Task: estimate the EAM (force field) result for the orthorhombic Ag$_9$Cu (110) surface (space group Pmmm, No. 47) (9.3 Å thick film).
Answer: surface energy per unit area 0.9 J/m²

Task: estimate the DSH result for MgAl2O4 (space group Cmcm).
Answer: calculated widest band gap in the vicinity of the Fermi level 9.033 eV and calculated HOMO-LUMO gap 9.033 eV